Computed values

Calculations on V₅Si₃ (110)/orthorhombic perovskite BaTiO₃ (010) with r2SCAN+rVV10 (remark: this method failed a lab check: work of separation) yield an interfacial work of separation of 2.28 J m-2.